Calculated properties

monoclinic ZrO2, Sc(Zr)-Sc(Zr), charge state -1, total spin 1/2, approximate point group C1 by r2SCAN on HSE06 geometries (remark: this charge is never the stable one) => net unpaired spin on all oxygen atoms combined 1.04 electrons, net unpaired spin on all scandium atoms combined -0.02 electrons, net unpaired spin on all zirconium atoms combined -0.02 electrons
rutile TiO2 (P42/mnm), vanadium (V, which isn't a vacancy) on Ti's site, charge 0, spin 1/2, about C2v symmetry by r2SCAN on HSE06 geometries (remark: its structure isn't quite that of the measured centre) => net unpaired spin on all oxygen atoms combined -0.03 electrons, net unpaired spin on all titanium atoms combined 0.09 electrons, net unpaired spin on all vanadium atoms combined 0.95 electrons
tetragonal rutile SnO2, vanadium substituting for Sn, charge 0, spin 1/2, about D2h symmetry by DD-PBE0 on HSE06 geometries => net unpaired spin on all oxygen atoms combined -0.03 electrons, net unpaired spin on all tin atoms combined 0.03 electrons, net unpaired spin on all vanadium atoms combined 1.00 electrons
alpha-quartz SiO2 (No. 154), Re(Si), charge state +2, total spin 1/2, approximate point group C2 by PBEsol on HSE06 geometries => net unpaired spin on all oxygen atoms combined 0.37 electrons, net unpaired spin on all rhenium atoms combined 0.61 electrons, net unpaired spin on all silicon atoms combined 0.02 electrons